DFT results

GaSeBr (Pnnm) was studied in HSE06+D3, where its calculated electronic band gap equals 3.22 eV.

Experimentally, Bi3Sr (Pm-3m) has a band gap of 0 eV (L1_2, a metal, no gap). Bi₃Sr (Pm3̄m) was studied in r²SCAN, where its calculated electronic band gap equals 0.00 eV.